At the DD-PBE0 level, amorphous InGaZnO4 with an O vacancy, quenched at a rate of 270 K/ps (mean over samples) (remark: a learned potential made the glass; not checked against measurements) shows a (+2/0) charge transition level below the conduction band minimum, between the most stable site of each charge state of 0.28 eV.